Computed values

## La3Pd8Cu in Cm, neutral La vacancy (next to 4 La and 12 Pd), 36-atom cell
r2SCAN results
mean outward shift of the defect site's first shell of neighbours: -0.062 Å
largest shift of a host atom: 0.731 Å

## CrPt$_5$P in P4/mmm, no. 123, neutral Cr monovacancy, 28-atom host supercell
PBEsol results
mean outward shift of the defect site's first shell of neighbours: -0.005 Å
largest shift of a host atom: 0.017 Å

## MoCr4Pt in F-43m, neutral Mo-on-Pt antisite, 24-atom cell
r2SCAN results
mean outward shift of the defect site's first shell of neighbours: 0.007 Å
largest shift of a host atom: 0.018 Å

## Ga$_8$Se$_3$S$_5$ in P1, no. 1, neutral Ga monovacancy (site 1 of 8), 32-atom host supercell
r2SCAN+D3(BJ) results
mean outward shift of the defect site's first shell of neighbours: 0.027 Å
largest shift of a host atom: 0.722 Å

## CaCu6Si2 in P4/mmm, neutral Ca-on-Si antisite, 36-atom cell
r2SCAN results
mean outward shift of the defect site's first shell of neighbours: 0.200 Å
largest shift of a host atom: 0.268 Å

## PuSe in Pm-3m, neutral Pu vacancy, 32-atom cell
PBEsol results
mean outward shift of the defect site's first shell of neighbours: 0.072 Å
largest shift of a host atom: 0.153 Å

## MgHg$_3$Zn$_2$Te$_6$ in P3m1, no. 156, neutral Te-on-Hg antisite (site 3 of 3), 36-atom host supercell
PBEsol results
mean outward shift of the defect site's first shell of neighbours: 0.140 Å
largest shift of a host atom: 0.633 Å

## RuPtNi$_2$Al$_2$ in P4mm, no. 99, neutral Ru monovacancy, 24-atom host supercell
r2SCAN results
mean outward shift of the defect site's first shell of neighbours: -0.048 Å
largest shift of a host atom: 0.093 Å

## CaC$_6$ in P6$_3$/mmc, no. 194, neutral Ca monovacancy, 42-atom host supercell
r2SCAN results
mean outward shift of the defect site's first shell of neighbours: -0.026 Å
largest shift of a host atom: 0.054 Å

## Mg$_2$ZrTiN$_4$ in P2/m, no. 10, neutral Zr monovacancy, 48-atom host supercell
r2SCAN results
mean outward shift of the defect site's first shell of neighbours: 0.080 Å
largest shift of a host atom: 0.143 Å

## TaPd$_9$Sb$_2$ in P4/mmm, no. 123, neutral Ta-on-Sb antisite, 24-atom host supercell
r2SCAN results
mean outward shift of the defect site's first shell of neighbours: -0.061 Å
largest shift of a host atom: 0.122 Å

## ScAl$_5$N$_6$ in P3m1, no. 156, neutral Al monovacancy (site 4 of 5), 48-atom host supercell
HSE06 results
mean outward shift of the defect site's first shell of neighbours: 0.227 Å
largest shift of a host atom: 0.246 Å